r2SCAN + spin-orbit coupling run on Ir3LaB2 [P6/mmm, No. 191], r2SCAN lattice parameters and atomic positions finished: product ρλ of resistivity and mean free path (constant mean free path, along a) = 25.8 ×10⁻¹⁶ Ω m², product ρλ of resistivity and mean free path (constant mean free path, along c) = 11.4 ×10⁻¹⁶ Ω m², product ρλ of resistivity and mean free path (constant mean free path, from the conductivity's mean over directions) = 18.2 ×10⁻¹⁶ Ω m²
r2SCAN run on Si, oxygen interstitial defect complexed with a substitutional platinum impurity, charge 0, Cs symmetry, local vibrational mode: the 2nd highest of 2, mostly of atoms other than the defect's O finished: share of the mode's kinetic energy (on a Si 1.62 Å from the defect's O, the higher in share of 2 such) = 0.50, share of the mode's kinetic energy (on a Si 1.62 Å from the defect's O, the lower in share of 2 such) = 0.46